DFT results

crystal  case  theory  remark  binding energy E<sub>b</sub> of the zinc 2p3/2 level with respect to the vacuum level of the surface without adsorbates (calibrated to one measured line) [eV]
hydroxylated wurtzite ZnO(0001), with 5.6 bridging OH per nm²  surface Zn atom (bonded to 4 O; 1.2 Å below the adsorbate-free surface's top heavy atom; one of 3 alike) beside the adsorbed product of the step O-H* + InMe2(dmp) → O-InMe(dmp)* + CH4 (dmp = 3-dimethylaminopropyl), coverage 0.92 per nm²  r2SCAN ΔSCF on r2SCAN+rVV10 geometries  its lab check passed, but had no case like this; the slab has an unscreened polarization field; the slab's own field lowers the top's lines by roughly 0.2 eV against the substrate's; its calibration, in a metal, may not carry over; the product may have lower forms  1024.66